DFT results

Formula; Space group; System; Theory; Remark; Result
gas-phase dissociative electron attachment e⁻ + SnF4(NHMe2) → SnF4⁻ + HNMe2; -; -; B2GP-PLYP-D3(BJ)//ωB97X-D3(BJ); not checked against measurements; thermodynamic threshold energy at 0 K -0.97 eV
cubic BAs; F-43m; interstitial H, neutral, 1 unpaired electron, 1e20 defects/cm³, 300 K, relaxation-time approximation; PBEsol (partly with r2SCAN force constants) + T-matrix and Boltzmann transport; "the same calculation in r2SCAN missed its lab check; leaves out scattering by the defect's spin or reorientation; from a small supercell, whose images affect the defect strongly; rough, as an atom is too loosely held to be harmonic"; "frequency below which phonons carry 50% of the heat 4.3 THz; MFP at the 50% point of the phonon thermal conductivity accumulation function 230 nm"
the gas-phase dissociative electron attachment e⁻ + ZrClBr2 → ZrClBr⁻ + Br; -; -; r2SCAN-D4//ωB97X-D3(BJ); "not checked against measurements; a ground state's spin is unsure"; thermodynamic threshold energy at 0 K 3.26 eV
the reaction HF* + O* → OH* + F* on Ru(0001); -; -; rev-vdW-DF2; this method missed its lab check; activation barrier with respect to the separately adsorbed reactants 0.14 eV
gas-phase reaction NiCl2(SMe2) → NiCl2 + Me2S; -; -; ωB97M(2)//PBE0-D3(BJ); this method missed its lab check; bond dissociation enthalpy, ΔH_298 111.8 kJ/mol
reaction MoH2(EtCp)2* → MoH(EtCp)2* + H* on Mo(110); -; -; r2SCAN+rVV10//rev-vdW-DF2; this method puts whole depositions too far uphill; reaction energy relative to isolated adsorbed species, without coadsorbate interactions -0.28 eV
CaPd2P2; I4/mmm, No. 139; r2SCAN structure; LAK + Boltzmann transport with a constant mean free path; not checked against measurements; "three-axis average of the transverse orbital MR at a field-mean free path product of 100 T nm 0.26 %; three-axis average of the transverse orbital MR at a field-mean free path product of 1000 T nm 13 %; orbital Δρ∥/ρ0 averaged over three axes at Bℓ = 100 T·nm 0.21 %; orbital Δρ∥/ρ0 averaged over three axes at Bℓ = 1000 T·nm 12 %"
low-density amorphous InGaZnO4 (5.24 g/cm³); -; "Ga atom (bonded to 3 O and 1 H; to 4 O without the defect; 1.78 Å from the defect) at an O vacancy holding one H (charge +1; as H on metal; the missing O was bonded to 2 Ga and 2 Zn; nearest metals Ga at 1.8 Å, Ga at 1.9 Å, Zn at 2.6 Å, Zn at 3.3 Å and Zn at 3.6 Å)"; r2SCAN meta-GGA; "not checked against measurements; a learned potential made the glass; without the cell's charged background, about 0.2 eV higher per unit of positive charge; with the core hole its sign may differ"; "initial-state gallium 1s core-electron binding energy minus its mean value in the film without defects 0.72 eV; Ga 1s binding energy shift in the initial-state approximation, relative to the same atom without the defect 0.58 eV"
rutile TiO2 with 2 Y for Ti and 1 O vacancy in 8 formula units; -; lowest arrangement found, (110) film clamped to the lattice of RuO2, space group Cm, the ideal rutile cell's axes a ≤ b; PBEsol on r2SCAN+rVV10 geometries; "not checked against measurements; the rutile cell is partly reconstructed; for one orientation of the dopants"; "mean Born dynamical charge of titanium in the a direction 4.85 e; average Z*bb(Ti) 5.24 e; average c-axis Born charge of titanium 5.84 e; mean Born dynamical charge of yttrium in the a direction 3.66 e; average Z*bb(Y) 4.04 e; average c-axis Born charge of yttrium 4.29 e"
quartz (silicon dioxide); P3_221, No. 154; complex of an Al atom occupying a Si lattice site and a N atom occupying an O lattice site, charge +1, spin 1/2, about C1 symmetry, nucleus: O with 2 Si at 1.59 to 1.63 Å, 2.73 Å from the atom with the most spin; PBEsol on HSE06 geometries; -; "¹⁷O isotropic hyperfine coupling constant -4.60 MHz; anisotropic ¹⁷O hyperfine coupling constant b (A∥ = a + 2b) -4.92 MHz; ¹⁷O nuclear quadrupole coupling e²Qq/h -5.02 MHz; atomic spin population (Voronoi partitioning) 0.028 electrons"
niobium metal; Im-3m, No. 229; Ti_Nb at the unstable stacking fault along the 1/2[1-11] slip path on (110); PBEsol on r2SCAN geometries; not checked against measurements; E_seg at the site nearest the fault plane, negative for binding -0.118 eV
dimolybdenum nitride; I4_1/amd, No. 141; Ni diffusing interstitially; optB86b-vdW on r2SCAN geometries; "not checked against measurements; the host's order may not be its lowest; the perfect host can distort, which makes this less sure; a lower, rearranged form of the interstitial may be missing"; "Em (3D) 2.19 eV; formation energy of the highest transition state for Ni migration, referenced to bulk Ni 4.31 eV"
Si(100)-(2×1), with one F on each dimer atom; -; "etch step (*Si)SiF3 + HCl(g) → *SiH + SiClF3(g) (HCl breaking the last Si-Si back bond; once the site has reacted with 2 F2), 1.18 nm² cell"; r2SCAN+rVV10; "its k-points omit Γ, so the gap may be too wide; may include the relief of strain in an etched pit"; "highest occupied orbital energy ε_HOMO of the slab relative to E_vac (post-step, any volatile product removed) -6.77 eV; slab LUMO energy vs. vacuum after reaction, with any gas-phase product removed -5.15 eV"
wet-etch step in which HF and H3O⁺ in water jointly break the Sn-O bond of the SnO2 cluster model Sn(OH)3-OSn(OH)3; -; 3 further explicit waters, etchant at 1 mol/L, its parts already together, a path on which the metal first binds the new group; ωB97M-V/SMD//B3LYP-D4; "this method missed its lab check; includes the metal's uptake of water; the metal may hold too few waters; forms with a further bridge, which can be much lower, were left out"; "ΔEel(separated reactants → reactant complex) -185.2 kJ/mol; TS1 electronic energy relative to the free reactants (Sn-F bond forms) -170.4 kJ/mol; electronic energy ΔE of the intact-bond intermediate with a new non-aqua ligand on the metal, measured from the isolated reactants -244.2 kJ/mol; electronic energy change from the isolated reactants to transition state 2 (Sn-O bond dissociation) -188.2 kJ/mol; electronic energy of the product complex relative to the isolated reactants -199.6 kJ/mol"
amorphous In-Zn oxide (In:Zn = 2:1); -; "O atom (bonded to 3 In; 3.06 Å from the defect) at an O vacancy (charge +2; the missing O was bonded to 3 In; nearest metals In at 2.2 Å, In at 2.2 Å, In at 2.8 Å, In at 3.3 Å and In at 3.6 Å)"; r2SCAN meta-GGA; "not checked against measurements; a learned potential made the glass; includes a lasting rearrangement of the glass; without the cell's charged background, about 0.2 eV higher per unit of positive charge; with the core hole its sign may differ"; "initial-state oxygen 1s core-electron binding energy minus its mean value in the film without defects -0.14 eV; O 1s binding energy shift in the initial-state approximation, relative to the same atom without the defect 0.02 eV"
gas-phase dissociative electron attachment e⁻ + AlEtCl → AlEt + Cl⁻; -; -; r2SCAN-D4//ωB97X-D3(BJ); not checked against measurements; thermodynamic threshold energy at 0 K 0.43 eV
Be-doped InAs (F-43m, 2.8×10²⁰ cm⁻³, 1.56% of In sites substituted); -; periodic array of neutral dopants, at the undoped r2SCAN+rVV10 lattice, no spin-orbit coupling; TASK on r2SCAN geometries; not checked against measurements; "Fermi level depth below the valence band maximum (undoped host, rigid-band approximation, same hole concentration) 0.119 eV; electronic density of states at EF from the undoped band structure, held rigid with the same number of valence band holes 3.6e+21 per eV per cm³"
TiN(111), with a full layer of O in the places of the next N, after adsorbing 3.2 Cl per nm²; -; 0.93 nm² cell; r2SCAN+rVV10; a rebuilt layer, which a real surface needn't reach; nbb,broken per simulation cell 9
second transition state in the aqueous cleavage of the Si-C bond of Si(CH2SiH3)2F-CH2SiH3 (a cluster model of SiC or SiCO) by F⁻; -; "3 further explicit waters, etchant at 1 mol/L, associative path; at this point: Si-C breaks and 2 H transfers"; B3LYP-D4/C-PCM; -; "Si–C_LG distance (LG: leaving group) 2.876 Å; imaginary frequency (absolute value) 291 cm⁻¹"
copper; Fm-3m, No. 225; unsupported 0.72-nm-thick nanosheet with (100) faces, made, 4 atomic layers, with 7.8 Cl atoms/nm² adsorbed in an ordered layer on the top face, 300 K, current along [001]; r2SCAN meta-GGA; not checked against measurements; "width-normalized ballistic conductance 6.91 G₀/nm; ballistic conductance per unit cross-sectional area 0.749 ×10¹⁵ S/m²; (G_bal/A)/(G_bal/A)_bulk 0.676; relative conductivity σ/σ_bulk (constant-τ approximation, same τ for both) 0.460; G_bal/G_bal,clean along the same crystal direction 0.667"
reaction 2 Rh(CH2CHCH2)(CO)2(g) + 5 Al(CH3)3(g) → Rh2Al5(s) + 21/2 C2H2(g) + 4 CO(g) + 17 H2(g); -; -; r2SCAN+rVV10//rev-vdW-DF2; this method missed its lab check, putting depositions too far uphill; "ΔE_elec of reaction 30.23 eV; ΔG at 200 °C with each gas at 1 bar 12.73 eV; ΔG at 300 °C with each gas at 1 bar 9.84 eV; ΔG at 400 °C with each gas at 1 bar 6.91 eV"
two-atom system of uncharged Y and Sn in free space; -; lowest electronic state found, spin-unrestricted; scalar-relativistic r2SCAN; -; "S² expectation value at an internuclear distance of 1.3 Å 0.75; S² expectation value at an internuclear distance of 1.4 Å 0.76; S² expectation value at an internuclear distance of 1.5 Å 0.76; S² expectation value at an internuclear distance of 1.6 Å 0.76; S² expectation value at an internuclear distance of 1.8 Å 0.76; S² expectation value at an internuclear distance of 2 Å 0.77"
Si vacancy near the interface of coherently strained Si0.75Ge0.25 on a Si(001) substrate; -; 7.6 Å into the Si0.75Ge0.25 from interface 1, at a site bonded to 1 Ge + 3 Si; HSE06 hybrid DFT; "one site in one model; this method missed its lab check"; "(0/-1) charge transition level above the VBM of Si0.75Ge0.25 0.57 eV; EC − Et (0/-1, Si0.75Ge0.25) 0.34 eV; 0/-1 CTL with respect to the VBM of Si 0.83 eV; (0/-1) charge transition level below the CBM of Si 0.29 eV; (-1/-2) charge transition level above the VBM of Si0.75Ge0.25 0.75 eV; EC − Et (-1/-2, Si0.75Ge0.25) 0.16 eV"
Al3Sc (L12, Cu3Au structure type), Σ5 (310)[001] symmetric tilt GB, Al on Sc site; -; one antisite atom per 1.06 nm²; DFT (PBEsol); not checked against measurements; minimum segregation energy over all sites, relative to a substitutional site in bulk Al3Sc (negative if bound) -0.95 eV
Ni5Ga3Sn2; Cmcm; r2SCAN structure, axes a < c < b; r2SCAN with spin–orbit coupling; -; Fermi velocity averaged over the Fermi surface 5.64 ×10⁵ m/s
amorphous HfO2 with 6.7 OH per nm²; -; "reaction O-H* + MoCl5 → O-MoCl4* + HCl at a full inhibitor layer of butylphosphonic acid (bound by BuPO3H2 + OH* → PC4H10O3* + H2O; 3.3 per nm²), less one molecule per cell,, 1.19 nm² cell, gas at 10 Pa"; transition-state theory on rev-vdW-DF2//r2SCAN+rVV10; "not checked against measurements; a product has no bond to the surface, and might desorb; from a constrained structure, not a true saddle; one patch of a glass that a learned potential made; with estimated vibrations"; log10 of the reverse rate constant in s⁻¹ at 400 °C 7.5
reaction cyclo[CH2CH2CH2CHCH]* → cyclo[CH2CH2CHCHCH]* + H* on Si-terminated hexagonal MoSi2(10-11); -; -; harmonic transition-state theory on rev-vdW-DF2; "this method missed its lab check on barriers; a much lower path may exist"; "log10 of the forward rate constant in s⁻¹ at 200 °C -1.3; log10 of the forward rate constant in s⁻¹ at 300 °C 1.3; log10 of the forward rate constant in s⁻¹ at 400 °C 3.2; log10 of the reverse rate constant in s⁻¹ at 300 °C, per site at unit coverages 5.4; log10 γ at 300 °C, γ = reaction probability per gas-surface collision -4.5"
hydroxylated monoclinic ZrO2(-111), with 4.5 bridging OH per nm²; -; "tricarbonyl(trimethylenemethane)ruthenium adsorbed on a full inhibitor layer of butanethiol (bound by BuSH + OH* → C4H9S* + H2O; 3.0 per nm²), less one molecule per cell,, 1.33 nm² cell, gas at 10 Pa"; transition-state theory on ωB97M-V//r2SCAN+rVV10; "not checked against measurements; with estimated vibrations"; log10 θeq of the intact molecule at 250 °C, neglecting reactions -4.0
Si-C bond breaking by HF2⁻ in the water-solvated Si(OH)3-CH3 cluster model of a low-permittivity organosilicate; -; 3 further explicit waters, etchant at 1 mol/L, associative path; PBE0-D3(BJ)/SMD//B3LYP-D4; "this method missed its lab check; the change with temperature is unreliable; B3LYP-D4 and ωB97M-V disagree, so the saddle may be misplaced"; log10 of the per-bond transition state theory rate in s⁻¹ at 80 °C in 1 M etchant -11.7
interstitial H in amorphous In-Ga-Zn oxide (In:Ga:Zn = 5:1:6); -; mean over samples; HISS + transition-state theory with r2SCAN prefactors; "a learned potential made the glass; the activation energy is too high, to judge by measurements"; effective activation energy of defect diffusion, charge state +1, 100 to 400 °C 1.16 eV
two-atom system of uncharged V and Ba in free space; -; lowest electronic state found, relative to the separate atoms; scalar-relativistic LDA; not checked against measurements; "interaction potential at an internuclear distance of 2.2 Å -1.287 eV; interaction potential at an internuclear distance of 2.4 Å -1.787 eV"
GeSi3; P-4m2; Gd on Si's site, an ordered alloy, on the 2g site with 2 Si + 2 Ge neighbours at a mean 2.38 Å; DD-RSH-CAM; -; "nearest-neighbour Gd–Ge distance, charge state +1 2.72 Å; off-centre displacement of the Gd atom at charge +1 1.00 Å; nearest-neighbour Gd–Ge distance, charge state 0 2.74 Å; off-centre displacement of the Gd atom at charge 0 0.90 Å; nearest-neighbour Gd–Si distance, charge state -1 2.80 Å; off-centre displacement of the Gd atom at charge -1 0.99 Å"